Calculated properties

In2MgP2 (space group No. 166) / PBEsol / lowest optical phonon at the zone centre (negative if imaginary): 63.10 cm⁻¹